According to r²SCAN, HoPt (space group No. 62) has a Re(ε) at 633 nm of 1.2 and an Im(ε) at 633 nm of 13.
At the r²SCAN level, CrRuZn (space group No. 107) shows a DOS at EF of 0.33 per eV per atom.
According to r²SCAN+U+rVV10, RbPbFeBr5 (space group C2/c) has an unsigned on-site spin magnetic moment (Fe, w/ SOC) of 3.56 μB.
At the r²SCAN level, Mo2Cr3C2 (space group C2/m) shows an imaginary dielectric function ε2 (interband only) at 3 eV of 24 and an imaginary dielectric function ε2 (interband only) at 5 eV of 13.
According to r²SCAN+rVV10, C3H12CuN2O9S (space group No. 2) has a total magnetic moment per atom of 0.04 Bohr magnetons per atom.
According to r²SCAN+U, KNiVO4·H2O (space group Pmn21) has a CBM effective mass of 18.00 m0.
At the r²SCAN level, Zr5Au4In (space group No. 123) shows an enthalpy of formation of -0.51 eV atom⁻¹.
According to r²SCAN+U, BaZnMnF7 (space group P21/c) has an elastic stiffness C46 of -6.6 GPa.